Simulation summary

KSc2AsS2 in No. 164 by r2SCAN+rVV10 -> calculated band gap 0.5 eV
Cd(OH)Cl (cadmium hydroxychloride) in No. 164 by HSE -> calculated band gap 3.5 eV
GeOF2 in No. 62 by DD-RSH-CAM with spin-orbit coupling -> calculated band gap 8.3 eV
MgBe2Te3 in Cmc21 by QSGW -> calculated band gap 4.1 eV
RbBa4Nb13O22 in No. 107 by r²SCAN -> calculated band gap 0.0 eV
LiSr7GdMg7O16 in No. 6 by HSE -> calculated band gap 4.3 eV
Cr10Rh3Al2 in No. 139 by r²SCAN -> calculated band gap 0.0 eV
Y6Zr21C26 in No. 225 by GGA-PBEsol -> calculated band gap 0.0 eV
Pb7PtTi16O40 in No. 38 by r2SCANh -> calculated band gap 3.0 eV
Ag3SF in No. 2 by HSE -> calculated band gap 0.7 eV
Al2Te3 (aluminum telluride) in No. 164 by HSE -> calculated band gap 1.7 eV [observed: Al2Te3 (phase not stated): band gap = 2.4 eV]
K3BiO in No. 8 by HSE -> calculated band gap 1.2 eV